Within PBEsol, hexagonal Hf2InN (P63/mmc) is found to have a bulk modulus of 157 GPa.
Within PBEsol, orthorhombic WO3 (Pbcm) is found to have an energy of formation of -2.21 eV per atom. When WO3 (yellow, P21/c) is measured, the formation enthalpy is -200.8 kcal/mol (298 K).
orthorhombic Fe2InB2 (Cmmm) was studied in MACE-MPA-0 (machine-learned potential) (remark: not the ground state), where its bulk modulus equals 160 GPa.
Within r2SCAN, VCuAu2 (I-4m2) (remark: not the ground state; without LO-TO splitting) is found to have a top optical phonon of 194 cm⁻¹.
orthorhombic RbCd3ZnPAs2 (Pmm2) was studied in optB88-vdW, where its energy of formation equals -0.26 eV per atom.
Within Stillinger-Weber (force field), orthorhombic Cd3Zn2Se2Te3 (Imm2) (+2% (010) biaxial strain) (remark: without LO-TO splitting) is found to have a top optical phonon of 299 cm⁻¹.
K4HCl2Br (P2/m) was studied in PBEsol, where its shear modulus (Hill average) equals 9.13 GPa, its Young's modulus (Hill average) equals 23.07 GPa, its Poisson's ratio (Hill average) equals 0.263, its longitudinal speed of sound in a polycrystal equals 3.668 km/s and its transverse speed of sound in a polycrystal equals 2.079 km/s.
cubic PtAg3 (Pm-3m) (under biaxial strain of +2% in the (111) plane, other dimensions fixed) was studied in r2SCAN, where its lowest optical phonon at the zone centre (negative if imaginary) equals 98.70 cm⁻¹.
rhombohedral YSbO3 (R3m) was studied in PBEsol, where its bulk modulus equals 70 GPa.
Within r2SCAN, Hg2TiSe2S2 (Fmm2) is found to have a lowest optical phonon at the zone centre (negative if imaginary) of 20.46 cm⁻¹.
tetragonal CdS (P42/mnm) was studied in GAM, where its mean electronic relative permittivity equals 5.232 and its long-wavelength refractive index (mean over directions) equals 2.287. When CdS (P63mc) is measured, the electronic permittivity is 5.26. When CdS (greenockite, P63mc) is measured, the refractive index is 2.506 (at 589 nm, anisotropic crystal).
Within PBEsol, Ca3MgTe4 (P-43m) is found to have a mean electronic relative permittivity of 4.615, a mean lattice thermal conductivity at 300 K of 1.338 W/(m K), a mean lattice thermal conductivity at 300 K with a single isotope of each element of 1.348 W/(m K), a long-wavelength refractive index (mean over directions) of 2.148 and a birefringence (extraordinary less ordinary index) of 0.000.